Calculated properties

Q: What does DFT-PBEsol give for Si4Ge3C [P-43m] (biaxial ε_∥ = +2%, (111) plane)?
A: The energy relative to the unstrained cell is 9.745 meV/atom and the mean in-plane stress, positive in tension is 4.265 GPa.

Task: estimate the DFT-PBE result for Cd6TeS3Se2 [Cm] ((001) in-plane biaxial strain of +1%, no out-of-plane cell relaxation).
Answer: energy relative to the unstrained cell 1.810 meV/atom and mean in-plane stress, positive in tension 0.985 GPa

Task: estimate the DFT-r2SCAN result for Ga3V3N8 [P-6] ([11-20] axis strained uniaxially by +1.6%).
Answer: energy relative to the unstrained cell 1.333 meV/atom and uniaxial stress, positive in tension 2.106 GPa

Task: estimate the rev-vdW-DF2 result for Hf3S4Se2 [P-3m1] (under +0.75% shear between [0001] and [1-100]).
Answer: energy relative to the unstrained cell 0.074 meV/atom and shear stress 0.082 GPa

Task: estimate the PET-OMat-S (machine-learned potential) result for ZnLa4HgSe8 [I-4] (-2% biaxial strain in the (001) plane).
Answer: energy relative to the unstrained cell 4.743 meV/atom and mean in-plane stress, positive in tension -1.196 GPa

Task: estimate the WC result for Mg3Zn5O8 [Pm] (biaxial ε_∥ = +2%, (001) plane).
Answer: energy relative to the unstrained cell 2.695 meV/atom and mean in-plane stress, positive in tension 1.734 GPa

Q: What does CHGNet 0.3.0 (machine-learned potential) give for In4As3P [P-43m] (+2.25% uniaxial strain along [001], other dimensions held)?
A: The energy relative to the unstrained cell is 1.902 meV/atom and the uniaxial stress, positive in tension is 0.962 GPa.

Q: What does DFT (LDA) give for spinel CdAl2O4 ([001] axis strained uniaxially by +0.8%)?
A: The energy relative to the unstrained cell is 0.228 meV/atom and the uniaxial stress, positive in tension is 0.896 GPa.

Task: estimate the LAK result for Co6ZrSiGe5 [P6mm] (+3% biaxial strain in the (0001) plane, other dimensions held).
Answer: energy relative to the unstrained cell 25.94 meV/atom and mean in-plane stress, positive in tension 9.552 GPa

Task: estimate the PET-OMAD-S (machine-learned potential) result for eta-AuSn4 [Ccce] ((001) in-plane biaxial strain of -2.25%, no out-of-plane cell relaxation).
Answer: energy relative to the unstrained cell 11.20 meV/atom and mean in-plane stress, positive in tension -3.419 GPa

Task: estimate the PET-OMat-S (machine-learned potential) result for LiAsCr4O8 [I-4m2] (-0.5% biaxial strain in the (001) plane) (remark: doubtful).
Answer: energy relative to the unstrained cell 0.370 meV/atom and mean in-plane stress, positive in tension -1.052 GPa

Task: estimate the CHGNet 0.3.0+D3(BJ) (machine-learned potential) result for Ba2TiSnO6 [P4/mmm] (biaxial ε_∥ = +0.5%, (001) plane).
Answer: energy relative to the unstrained cell 0.592 meV/atom and mean in-plane stress, positive in tension 1.366 GPa

Task: estimate the DFT-PBE result for PbSnSTe [Pmm2] (-1.5% biaxial strain in the (001) plane).
Answer: energy relative to the unstrained cell 3.525 meV/atom and mean in-plane stress, positive in tension -1.193 GPa

Q: What does PET-OMAD-S (machine-learned potential) give for Ni4SiGe3 [Pm] (under uniaxial strain of +2% in the [010] direction, other dimensions fixed)?
A: The energy relative to the unstrained cell is 2.953 meV/atom and the uniaxial stress, positive in tension is 3.667 GPa.

Task: estimate the PBE+D4+U result for a freestanding sheet of ZnO (in-plane ε_xx = ε_yy = +3%).
Answer: energy relative to the unstrained cell 33.99 meV/atom and mean in-plane stress, positive in tension 4.412 N/m

Q: What does PET-OMat-S (machine-learned potential) give for Ni7Si4 [P-6m2] (biaxial ε_∥ = -1.5%, (0001) plane)?
A: The energy relative to the unstrained cell is 6.781 meV/atom and the mean in-plane stress, positive in tension is -6.496 GPa.

Q: What does PET-MAD-S 1.6 (machine-learned potential) give for TiMo3N2 [Imm2] ((001) in-plane biaxial strain of +2%, no out-of-plane cell relaxation)?
A: The energy relative to the unstrained cell is 18.75 meV/atom and the mean in-plane stress, positive in tension is 11.97 GPa.

Q: What does rigid-ion Morse (force field) give for BaSrZr2O6 [Amm2] ([001] axis strained uniaxially by +0.5%) (remark: doubtful)?
A: The energy relative to the unstrained cell is 0.263 meV/atom and the uniaxial stress, positive in tension is 1.145 GPa.

Q: What does CHGNet 0.3.0 (machine-learned potential) give for TiVO4 [Pmmm] (-0.5% biaxial strain in the (001) plane)?
A: The energy relative to the unstrained cell is 0.655 meV/atom and the mean in-plane stress, positive in tension is -2.015 GPa.

Q: What does SevenNet-0 (machine-learned potential) give for NaCo5O3F5 [Cm] (-3% uniaxial strain along [010]) (remark: not the ground state)?
A: The energy relative to the unstrained cell is 2.149 meV/atom and the uniaxial stress, positive in tension is -1.829 GPa.

Q: What does DFT-PBEsol give for LiSrGaP2 [I-4m2] ([110] axis strained uniaxially by -2%)?
A: The energy relative to the unstrained cell is 2.091 meV/atom and the uniaxial stress, positive in tension is -1.710 GPa.

Q: What does MACE-MPA-0 (machine-learned potential) give for Ta3Ti2C5 [C2/m] (-1.5% uniaxial strain along [010])?
A: The energy relative to the unstrained cell is 5.150 meV/atom and the uniaxial stress, positive in tension is -10.43 GPa.

Task: estimate the MACE-MPA-0+D3(BJ) (machine-learned potential) result for Cs2Sn2Br3I3 [Pmmm] ((001) in-plane biaxial strain of +1.5%, no out-of-plane cell relaxation).
Answer: energy relative to the unstrained cell 3.186 meV/atom and mean in-plane stress, positive in tension 0.755 GPa

Task: estimate the Stillinger-Weber (force field) result for ZnCd5Te6 [P31m] (biaxial ε_∥ = -1%, (0001) plane).
Answer: energy relative to the unstrained cell 1.734 meV/atom and mean in-plane stress, positive in tension -0.847 GPa